Simulation summary

Formula	Symmetry	Method	Remark	Maximum local magnetic moment [μ_B]	Spontaneous magnetization [T]	Energy gain of the FM state over the most stable alternative spin configuration [meV per magnetic atom]
Cr3Rb2Se4	Cm, No. 8	r2SCAN+rVV10	the magnetic order is undecided	3.32	0.00	-149